Computed values

When β-cobalt aluminide ([001]–[110] shear strain: +1.5%) is calculated with MEAM (force field), the lowest optical phonon at the zone centre (negative if imaginary) is 288.2 cm⁻¹. We ran LDA on rhombohedral Ca$_2$BiBr (space group R-3m, #166) and found that its lowest optical phonon at the zone centre (negative if imaginary) is 52.20 cm⁻¹. When trigonal RbInSbH (space group P3m1, #156) is calculated with r2SCAN, the lowest optical phonon at the zone centre (negative if imaginary) is 64.89 cm⁻¹. We ran LDA on monoclinic IrSnTe$_4$ (space group C2/m, #12) and found that its lowest optical phonon at the zone centre (negative if imaginary) is 58.90 cm⁻¹. When tetragonal Ti$_4$Zn (space group I4/mmm, #139) (+2.4% equibiaxial strain in (100), other strain components zero) is calculated with MACE-MPA-0 (machine-learned potential), the lowest optical phonon at the zone centre (negative if imaginary) is 100.8 cm⁻¹. When cubic Na$_2$Rh (space group Fm-3m, #225) is calculated with PET-OMat-S (machine-learned potential), the lowest optical phonon at the zone centre (negative if imaginary) is 145.1 cm⁻¹. We ran r2SCAN on Lu2NBi (space group P4/nmm) (on the lattice of La2NBi) and found that its lowest optical phonon at the zone centre (negative if imaginary) is -51.21 cm⁻¹. We ran MACE-MPA-0 (machine-learned potential) on cubic TaNbCr$_4$ (space group F-43m, #216) (in the HfNbCr$_4$ lattice) and found that its lowest optical phonon at the zone centre (negative if imaginary) is 116.2 cm⁻¹. When orthorhombic SrCaZnGa (space group Amm2, #38) is calculated with PBEsol, the lowest optical phonon at the zone centre (negative if imaginary) is 101.8 cm⁻¹. We ran r2SCAN on tetragonal Sc$_2$CrAuC (space group P4/mmm, #123) (at 4 GPa) and found that its lowest optical phonon at the zone centre (negative if imaginary) is 81.04 cm⁻¹. When tetragonal SrBe$_2$P$_2$ (space group I4/mmm, #139) is calculated with PBEsol, the lowest optical phonon at the zone centre (negative if imaginary) is 112.3 cm⁻¹. When monoclinic SnWO$_5$ (space group Cm, #8) is calculated with PET-OMat-S (machine-learned potential) (remark: doubtful), the lowest optical phonon at the zone centre (negative if imaginary) is 36.21 cm⁻¹. When tetragonal MgZnCdSnSe$_4$ (space group I-4, #82) is calculated with r2SCAN, the lowest optical phonon at the zone centre (negative if imaginary) is 42.61 cm⁻¹. When orthorhombic VAu (space group Pmma, #51) is calculated with HSE06, the lowest optical phonon at the zone centre (negative if imaginary) is 64.92 cm⁻¹. We ran r2SCAN on CsKS (space group R-3m) and found that its lowest optical phonon at the zone centre (negative if imaginary) is 47.48 cm⁻¹, its mean lattice thermal conductivity at 300 K is 0.978 W/(m K), its lattice thermal conductivity across the c axis at 300 K is 1.009 W/(m K), its lattice thermal conductivity along the c axis at 300 K is 0.917 W/(m K) and its mean lattice thermal conductivity at 300 K with a single isotope of each element is 0.979 W/(m K). We ran PET-MAD-S 1.6 (machine-learned potential) on chalcopyrite copper indium sulfide (-3% biaxial strain parallel to (100)) and found that its lowest optical phonon at the zone centre (negative if imaginary) is 61.02 cm⁻¹. When BaMg2Zn (space group R3m) is calculated with PBEsol, the lowest optical phonon at the zone centre (negative if imaginary) is 67.94 cm⁻¹, the resistivity from phonons at 300 K (in the basal plane) is 48.71 μΩ cm, the resistivity from phonons at 300 K (along c) is 155.4 μΩ cm, the electron-phonon coupling constant λ is 0.726 and the electrons' mean free path at 300 K is 3.441 nm. We ran PBEsol on TaNbAsBi (space group Pmm2) and found that its lowest optical phonon at the zone centre (negative if imaginary) is 44.13 cm⁻¹. When monoclinic Y$_6$AlGaSe$_4$ (space group C2/m, #12) (+1% biaxial strain parallel to (001)) is calculated with r2SCAN, the lowest optical phonon at the zone centre (negative if imaginary) is 84.79 cm⁻¹. When β-tin is calculated with optB88-vdW, the lowest optical phonon at the zone centre (negative if imaginary) is 43.84 cm⁻¹. When rhombohedral In$_4$AlAsP$_4$ (space group R3m, #160) is calculated with PBEsol, the lowest optical phonon at the zone centre (negative if imaginary) is 35.42 cm⁻¹, the mean lattice thermal conductivity at 300 K is 19.73 W/(m K), the lattice thermal conductivity across the c axis at 300 K is 22.82 W/(m K) and the mean lattice thermal conductivity at 300 K with a single isotope of each element is 19.78 W/(m K). When rhombohedral Hg$_5$Se$_2$Te$_3$ (space group R3m, #160) (uniaxial [1-100] strain of +1.5%, laterally clamped) is calculated with PBEsol, the lowest optical phonon at the zone centre (negative if imaginary) is 16.43 cm⁻¹. We ran PBEsol on hexagonal HfAgIn (space group P6$_3$/mmc, #194) and found that its lowest optical phonon at the zone centre (negative if imaginary) is 55.37 cm⁻¹, its resistivity from phonons at 300 K (in the basal plane) is 74.16 μΩ cm, its resistivity from phonons at 300 K (along c) is 16.09 μΩ cm, its electron-phonon coupling constant λ is 0.657 and its electrons' mean free path at 300 K is 3.525 nm. We ran r2SCAN on tetragonal InGa$_2$Al$_3$P$_6$ (space group P-4m2, #115) (at 1 GPa) (remark: doubtful: differences from other cells or methods may come from unequal k-meshes, smearings or other settings) and found that its lowest optical phonon at the zone centre (negative if imaginary) is 66.76 cm⁻¹.